Simulation summary

| Crystal | Case | Functional | Bond length from Ni to the ligand's sulfuryl O [Å] | Shortest Ni–O(aqua) bond length [angstrom] | Maximum Ni–O(water) bond length [angstrom] |
|---|---|---|---|---|---|
| aqueous [Ni(CH3O3S)(H2O)5]⁺ | octahedral, triplet, ligand bound by 1 sulfuryl O; ligand, in any protonation state: methanesulfonate | B3LYP-D4/C-PCM with no outer waters | 2.088 | 2.084 | 2.092 |
| aqueous [Ni(SO4)2(H2O)4]²⁻ | octahedral, triplet, ligand bound by 2 sulfuryl O; ligand, in any protonation state: sulfate | B3LYP-D4/C-PCM with no outer waters | 2.081 | 2.101 | 2.108 |